## monoclinic TiTa2Te4(110) (C2/m), d_slab = 6.9 Å
DFT (PBEsol) results
E_surf: 0.83 J m⁻²

## monoclinic Sn5Se5S(100) (C2/m), d_slab = 6.1 Å
HSE12s results
remark: doubtful: it includes the strain energy of another functional's geometry
E_surf: 0.54 J m⁻²

## Ti5MoMn6 (Immm), (001) surface, 6.2 Å film
DFT (r2SCAN) results
remark: doubtful
calculated band gap: 0.00 eV

## chalcopyrite GaAlAs2
hybrid DFT (HSE06) results
E_f: -0.54 eV atom⁻¹

## PtIn2 (Fm-3m), Re substituting for In, 1 in 16
DFT (r2SCAN) results
unit-cell edge length a: 6.372 Å
doped-site bond distance d_avg, averaged over the 4 nearest neighbours: 2.595 Å
volume change per atom: -1.464 %

## trigonal TiTa3V8 (P3m1), neutral vacancy on the vanadium sublattice (v_V) (site 2 of 4), pure-element reservoirs, 36-atom supercell
r2SCAN+SOC results
E_f: 2.28 eV

## HfMoCN (P31m), In substituting for Mo (3-fold site), 1 in 9
BEEF-vdW results
remark: doubtful: it includes the strain energy of another functional's geometry
substitutional energy: 1.90 eV

## A15 Mo3Ir
GAM results
density of states within about 0.4 eV of the Fermi energy: 1.118 states/eV per atom

## Mg2RhAl3 (R-3m), Ir substituting for Rh, 25% Ir
r2SCAN+rVV10 results
density of states within about 0.4 eV of the Fermi energy: 0.339 states/eV per atom

## orthorhombic Pd5Ag3(110) (Fmmm), d_slab = 6.8 Å
DFT (r2SCAN) results
mean nearest-neighbour distance: 2.746 Å
geometric slab thickness excluding atomic radii: 4.722 Å
closest atom–atom distance: 2.721 Å

## Y2ScZn (P4mm), (110) surface, 4.8 Å film
DFT (PBEsol) results
calculated band gap: 0.00 eV

## triclinic Ge2Bi2Te5 (P1), neutral vacancy on the Te sublattice (V_Te) (site 6 of 10), pure-element reservoirs, 36-atom supercell
hybrid DFT (HSE06) results
remark: doubtful: it includes the strain energy of another functional's geometry
E_f: 1.33 eV

## Cs2AgAuCl2Br4 (I4/mmm), (100) surface, 3.8 Å film
DFT (r2SCAN) results
E_surf: 0.17 J m⁻²

## hexagonal Zr2PtPdAl2 (P-6m2), neutral vacancy on the Zr sublattice (V_Zr), pure-element reservoirs, 36-atom supercell
MS1 results
remark: doubtful: it includes the strain energy of another functional's geometry
E_f: 2.12 eV

## orthorhombic MnAu14Ge (Amm2), neutral interstitial Mn (Mn_i), 32 atoms/cell
DFT (r2SCAN) results
density of states within about 0.4 eV of the Fermi energy: 0.314 states/eV per atom
spin polarization P close to the Fermi level: -5.18 %
total magnetic moment per cell: 12.83 Bohr magnetons
largest atomic spin magnetic moment: 4.297 Bohr magnetons

## triclinic InAl9Sb10 (P1), Mg-on-Al substitution (Mg_Al) (site 9 of 9), site fraction 1/18
hybrid DFT (HSE06) results
calculated widest band gap in the vicinity of the Fermi level: 1.488 eV
calculated energy gap between occupied and unoccupied states: 0.000 eV

## Hf2ZrNi (P4/mmm)
WC results
density of states within about 0.2 eV of the Fermi energy: 0.869 states/eV per atom
mean magnitude of the group velocity on the Fermi surface: 3.129 10⁵ m/s

## SnGe6Si (Amm2)
DFT (LDA) results
calculated energy gap between occupied and unoccupied states: 0.000 eV

## hexagonal TiFeSi (P-62m), neutral vacancy on the Fe sublattice (V_Fe), 27 atoms/cell
BEEF-vdW results
remark: doubtful
density of states within about 0.4 eV of the Fermi energy: 0.652 states/eV per atom
spin polarization P close to the Fermi level: 14.66 %
total magnetic moment per cell: 4.927 Bohr magnetons
largest atomic spin magnetic moment: 1.383 Bohr magnetons

## tetragonal Nb2Ni2GeSi (P4mm), Mo-on-Nb substitution (Mo_Nb) (next to 4 Ge, 4 Nb, 4 Ni and 1 Si), site fraction 1/8
DFT (r2SCAN) results
substitutional energy: 0.82 eV

## cubic IrPdCuGa(110) (F-43m), d_slab = 6.3 Å
hybrid DFT (HSE06) results
calculated band gap: 0.00 eV

## monoclinic Sr4MgZnSb4 (Cm)
PET-MAD-S 1.6+D3(BJ) (machine-learned potential) results
average volume per atom: 32.3 A^3/atom

## tetragonal MgGa6Al (P4/mmm), Sn-on-Ga substitution (Sn_Ga) (next to 8 Ga and 4 Mg), Sn doping level: 8.33%
hybrid DFT (HSE06) results
density of states within about 0.4 eV of the Fermi energy: 0.331 states/eV per atom

## Ti2In5 (P4/mbm)
SCAN+rVV10 results
density of states within about 0.4 eV of the Fermi energy: 0.616 states/eV per atom